First-principles data

Task: estimate the LDA result for a sheet of NbSnS4 (space group P2/m) (2 layers).
Answer: WF 6.0 eV

Task: estimate the LDA result for a 2D sheet of ZrSeTe (space group P3m1) (3 layers) (remark: doubtful).
Answer: WF 5.1 eV

Q: What does PBE give for rock-salt HfN(001) (11.4 Å film)?
A: The WF is 2.3 eV.
Experiment gives HfN (Fm-3m) a work function of 3.7 eV.

Task: estimate the PBEsol result for LiPd2Cu(110) (space group Fm-3m) (4.2 Å film).
Answer: WF 4.3 eV

Task: estimate the PBEsol result for delta-AuSn(10-10) (space group P6_3/mmc) (15.0 Å film).
Answer: WF 4.3 eV

Q: What does PBE give for cubic TiC(110) (7.6 Å film)?
A: The WF is 4.0 eV.
As measured, the (110) surface of TiC (Fm-3m) has a work function of 3.7 eV ((110) face).

Task: estimate the revPBE result for the (10-10) surface of Mg5In (space group P-62m) (4.8 Å film).
Answer: WF 3.0 eV

Task: estimate the PBEsol result for AuCuAl4(110) (space group Cmme) (4.4 Å film).
Answer: WF 4.6 eV

Task: estimate the r2SCAN+SOC result for SrAlGe(11-20) (space group P-6m2) (8.6 Å film).
Answer: WF 3.8 eV

Q: What does AM05 give for D019 Ti3Sn(0001) (4.8 Å film)?
A: The WF is 3.8 eV.

Q: What does PBE give for RuNiGe2(110) (space group P4/mmm) (6.4 Å film)?
A: The WF is 4.4 eV.

Task: estimate the r2SCAN result for the (10-10) surface of CdCoO2 (space group R-3m) (5.3 Å film).
Answer: WF 4.1 eV